## BaSrZr2O6 (space group Cmmm)
GGA-PBE results
formation energy: -3.29 eV per atom

## Hf3InN4 (space group Pm-3m)
GGA-PBE results
density: 12.07 g/cm³
mean distance to the nearest neighbour: 2.299 Å
lattice constant a: 4.597 Å
mean distance from the In site to its 6 nearest neighbours: 2.299 Å

## epsilon-FeSi (space group P2_13)
SevenNet-0 (machine-learned potential) results
volume: 11.0 Å³ per atom

## GaScO3 (space group P3m1)
GGA-PBE results
calculated smallest direct gap: 2.814 eV